r²SCAN run on MoNi3 (Pmmn), (011) surface, no spin finished: work function = 5.03 eV
r²SCAN run on YB6 (Pm-3m), (111) surface finished: work function = 4.17 eV [observed: YB6 (Pm-3m): work function 2.22 eV (Richardson work function, thermionic emission)]
r²SCAN run on Sc2MgZn3 (P4/mmm), (001) surface finished: work function = 3.42 eV
r²SCAN+rVV10 run on Bi2Ca (Cmcm, No. 63), (131)-oriented surface finished: work function = 3.96 eV
r²SCAN run on AgCd7 (Fm-3m, No. 225), (110)-oriented surface finished: work function = 4.08 eV
r²SCAN run on Mn7Ni9 (I4/mmm, No. 139), (111)-oriented surface finished: work function = 4.76 eV
GGA-PBEsol run on B2 BeRh, (210)-oriented surface finished: work function = 4.70 eV
r²SCAN run on Y4HfN5 (I4/m), (001) surface finished: work function = 1.70 eV
r²SCAN run on MoTc2Ti (Fm-3m, No. 225), (331)-oriented surface finished: work function = 4.18 eV
r²SCAN run on In3Nb12Ta (Pmmm, No. 47), (212)-oriented surface finished: work function = 3.99 eV
r²SCAN run on S2Sc3Si (Immm, No. 71), (105)-oriented surface finished: work function = 3.24 eV
r²SCAN run on Nb2Si4V3 (P21/c, No. 14), (10-2)-oriented surface finished: work function = 4.02 eV
r²SCAN run on GeLa2P (Cmcm, No. 63), (101)-oriented surface finished: work function = 3.02 eV
r²SCAN+rVV10 run on BiRhTe (Pca21, No. 29), (010)-oriented surface finished: work function = 4.99 eV
r²SCAN run on Fe6GeV (P4/mmm, No. 123), (001)-oriented surface finished: work function = 4.16 eV
r²SCAN run on BiCa3O6 (R-3, No. 148), (10-11)-oriented surface finished: work function = 4.64 eV